{"compound": "YPaO4", "space_group": "R-3m", "method": "r²SCAN", "formation energy [eV/atom]": -4.02}